With DFT-r2SCAN, we obtain for a neutral vacant Zr site (site 2 of 2) in GeO8TiZr2 [Cmm2, orthorhombic] (24-atom cell, chemical potentials of the pure elements) a formation energy of 16.5 eV.

Calculations on a neutral Zn-on-Zr antisite defect (next to 1 Hf, 12 Zn and 3 Zr) in HfNbZn8Zr2 [Cm, monoclinic] (36-atom cell, chemical potentials of the pure elements) with DFT-r2SCAN yield a formation energy of 0.5 eV.

With r²SCAN+SOC, we obtain for a neutral vacant In site in AlHf9In2 [P4/mmm, tetragonal] (24-atom cell, chemical potentials of the pure elements) (remark: doubtful: it includes the strain energy of another functional's geometry) a formation energy of 3.8 eV.

Calculations on neutral interstitial Sn in Co5Ga3Sn2 [P2_1/m, monoclinic] (40-atom cell, chemical potentials of the pure elements) with DFT-PBEsol (remark: doubtful: it relaxed to a cell whose proportions differ from the given one's by over 8%) yield a formation energy of 1.4 eV.

Calculations on a neutral vacant Sr site in B2O6PbSr [R-3, rhombohedral] (40-atom cell, chemical potentials of the pure elements) with DFT-PBEsol yield a formation energy of 10.7 eV.

Calculations on neutral interstitial O in monazite-type CaO4S [P2_1/c, monoclinic] (24-atom cell, chemical potentials of the pure elements) with DFT (LDA) (remark: doubtful: it includes the strain energy of another functional's geometry) yield a formation energy of 1.9 eV.

With GAM, we obtain for a neutral Ga-on-Pt antisite defect in GaO8Pt3 [R-3m, rhombohedral] (24-atom cell, chemical potentials of the pure elements) (remark: doubtful: it includes the strain energy of another functional's geometry) a formation energy of -2.6 eV.

With DFT-r2SCAN, we obtain for a neutral B interstitial in Ta3W2Mo3 [R-3m] (32-atom cell, from the pure elements) a formation energy of 1.3 eV.

With MACE-MPA-0 (machine-learned potential), we obtain for a neutral vacant Co site in Co4Fe4Ni5 [I4/m, tetragonal] (26-atom cell, chemical potentials of the pure elements) a formation energy of 1.7 eV.

With SCAN, we obtain for a neutral P-on-As antisite defect (next to 2 Al and 2 In) in AlAs2In5P4 [Pm, monoclinic] (24-atom cell, chemical potentials of the pure elements) (remark: doubtful: it includes the strain energy of another functional's geometry) a formation energy of -0.1 eV.

With PET-OMAD-S (machine-learned potential), we obtain for a neutral vacant Sn site (site 3 of 3) in AgBa2Sn4Zn3 [P-4m2, tetragonal] (30-atom cell, chemical potentials of the pure elements) a formation energy of 1.7 eV.

Calculations on a neutral B vacancy (site 3 of 5) in B5SbAs4 [R3m] (30-atom cell, from the pure elements) with DFT (LDA) (remark: doubtful: it includes the strain energy of another functional's geometry) yield a formation energy of 2.3 eV.

Calculations on a neutral Ag-on-In antisite (4-fold site) in Sr2Ag4In3Al [P-4m2] (30-atom cell, from the pure elements) with SevenNet-l3i5 (machine-learned potential) yield a formation energy of 0.5 eV.

Calculations on a neutral vacant Zr site (6-fold site) in N3ZnZr4 [P6_3/mmc, hexagonal] (48-atom cell, chemical potentials of the pure elements) with DFT-HSE06 (remark: doubtful: it includes the strain energy of another functional's geometry) yield a formation energy of 4.1 eV.

Calculations on a neutral vacant Zr site (5-fold site) in Sb3SeZr5 [P6_3/mcm, hexagonal] (36-atom cell, chemical potentials of the pure elements) with DFT-r2SCAN yield a formation energy of 1.0 eV.

With DFT-PBEsol, we obtain for a neutral In-on-Co antisite defect in Co2In3Zr3 [P31m, trigonal] (24-atom cell, chemical potentials of the pure elements) a formation energy of 0.9 eV.